α-cristobalite SiO2(101) with 4.9 single silanols per nm², band of the antisymmetric Hf-O stretch of OH bonded to Hf (mixed with the bend of OH bonded to Hf; one mode per cell) at the reacting site before the step O-Hf(C5H5)(OH)2* + H2O → O-Hf(OH)3* + CpH (earlier: HfCp(NMe2)3 binds at O-H and loses NMe2 as HNMe2, then H2O replaces the grafted group's NMe2 with OH, releasing HNMe2 (twice)), 1.6 nm² cell by PBEsol → mean length of the stretching bonds 1.977 Å